compound & symmetry & method & VB1–VB2 splitting [eV] \\
\hline
trigonal Br3Cs2K & P-3m1 & r²SCAN+rVV10 & 0.00 \\